| crystal | space group | case | theory | remark | result |
|---|---|---|---|---|---|
| beta-silicon carbide | - | complex formed by a C-site vacancy and a C-site vacancy, 3C polytype, charge +1, spin 1/2, about Cs symmetry, nucleus: C with 4 Si at 1.87 to 2.02 Å, 3.43 Å from the atom with the most spin, mean of 2 alike | r²SCAN on HSE06 geometries | in a test radical the isotropic part was over 25% off the all-electron value | isotropic HFCC for ¹³C 42.1 MHz; anisotropic ¹³C HFC A_aniso (A∥ = A_iso + 2A_aniso) 4.56 MHz |
| cubic carbon | Fd-3m | complex formed by the H interstitial and interstitial C, charge 0, spin 1/2, about Cs symmetry, nucleus: C with 4 C at 1.44 to 1.58 Å, 2.23 Å from the atom with the most spin, mean of 2 alike | HSE06 | - | isotropic HFCC for ¹³C 62.4 MHz; anisotropic ¹³C HFC A_aniso (A∥ = A_iso + 2A_aniso) 5.92 MHz; local spin population from Voronoi analysis 0.043 electrons; integrated s spin density inside the atomic PAW sphere 0.009 electrons; N_p↑ − N_p↓ in the atom's PAW sphere 0.027 electrons |